Simulation summary

## gas-phase dissociative ionization e⁻ + TiCl3(NHtBu) → TiCl3⁺ + NHtBu + 2 e⁻
PBE0-D3(BJ)//ωB97X-D3(BJ) results
remark: not checked against measurements
thermochemical threshold energy at 0 K: 12.23 eV

## HfZrO4 (Pc), Si on Hf's site next to interstitial H, polar orthorhombic phase, Hf and Zr in alternate (001) planes, charge +1, C1 symmetry, local vibrational mode: the 2nd highest of 2, a bend or wag of H across its bond to O
DFT (r2SCAN) results
remark: the structure may be metastable in r2SCAN
share of the mode's kinetic energy (on the defect's H): 0.92
share of the mode's kinetic energy (on an O 0.98 Å from the defect's H): 0.05

## F⁻-mediated splitting of Si(GeH3)3-GeH3 (SiGe model cluster) at its Si–Ge bond under aqueous conditions, 3 further explicit waters, etchant at 1 mol/L, associative path
ωB97M-V/SMD//B3LYP-D4 results
remark: this method missed its lab check; ωB97M-V's barriers for Ge and SiGe are far above those from measured etch rates
gas-phase electronic part of the Gibbs energy barrier at 25 °C: -26.6 kJ/mol
continuum solvation part of the Gibbs energy barrier at 25 °C: 83.9 kJ/mol
zero-point part of the Gibbs energy barrier at 25 °C: -9.7 kJ/mol
thermal enthalpy part of the Gibbs energy barrier at 25 °C: 0.2 kJ/mol
entropic (-TΔS) part of the Gibbs energy barrier at 25 °C: 56.8 kJ/mol

## zinc-blende InP (F-43m), La on In's site, neutral
DFT (r2SCAN) results
on-site force constant of La (in any direction): 8.5 eV/Å²

## Σ67 (972)[-111] symmetric tilt grain boundary in bcc W
DFT (r2SCAN) results
remark: not checked against measurements
work of separation to the crystal's plain, relaxed faces: 4.87 J/m²
work of cleaving the perfect crystal on the boundary's planes: 7.49 J/m²

## reaction in which HF2⁻, accompanied by NH4⁺, splits the Si–N bond of the silicon nitride model fragment Si(OH)3-N(SiH3)2 in an aqueous medium, 3 further explicit waters, etchant at 1 mol/L, its parts already together, associative path
LC-ωPBE-D3(BJ)/SMD//B3LYP-D4 results
remark: this method missed its lab check; the change with temperature is unreliable; ωB97M-V's Si-N barriers are far below those from measured etch rates
log10 of the Eyring rate per bond in s⁻¹ (80 °C, 1 mol/L of preassociated etchant): 0.6

## low-density amorphous structure of InGaZnO4 at 5.24 grams per cubic centimetre, In atom (bonded to 6 O; 2.86 Å from the defect) at interstitial H (charge +1; as a hydroxyl; nearest metals Zn at 2.6 Å, Zn at 2.6 Å, In at 2.8 Å, In at 2.9 Å and Ga at 3.2 Å)
DFT (r2SCAN) results
remark: such values missed their lab check, which had only other elements; a learned potential made the glass
quadrupole coupling C_Q of ¹¹⁵In: 265 MHz
field-gradient asymmetry η: 0.46

## h-BN (No. 194), H_i, at the measured lattice, charge 0, spin 1/2, about C3v symmetry, nucleus: N with 3 B at 1.45 Å, 3.26 Å from the atom with the most spin, mean of 3 alike
r2SCAN on HSE06 geometries results
remark: this charge is never the stable one; in a test radical the isotropic part was over 25% off the all-electron value
isotropic ¹⁴N hyperfine coupling a: 0.74 MHz
axial ¹⁴N hyperfine coupling b (A∥ = a + 2b): 0.66 MHz

## Si(100)(2×1) with 0.5 ML OH and 0.5 ML H paired on each dimer, with OH confined to one side of the row, C atom (in C5H8O2; bonded to O and 2 C, and to Si of the surface) of reacted acetylacetone (enol) (inserted into a surface Si-Si bond), coverage 0.85 per nm²
PBEsol ΔSCF on r2SCAN+rVV10 geometries results
remark: other products may be lower
core-level C 1s binding energy (from the vacuum level of the adsorbate-free surface, calibrated to one measured line): 290.65 eV

## dissociation step *Ir(CH2CCH2)(CO)3 → *Ir(CO)3 + *CH2CCH2 on the (211) facet of Ir
r2SCAN+rVV10//rev-vdW-DF2 results
remark: this method puts whole depositions too far uphill
reaction energy (each species adsorbed separately): -1.25 eV

## gaseous c-C4HF7, name: heptafluorocyclobutane
ωB97X-D3(BJ) results
zero-point energy: 1.534 eV

## V_O defect in the interface region of a-Al2O3 on a-InGa3Zn2O8, 0.4 Å into the amorphous Al2O3 from interface 2, total charge +1, reaction: H in the O vacancy → the vacancy + H on a nearby anion
HISS results
remark: one path at one site in one model; not checked against measurements
forward barrier: 1.87 eV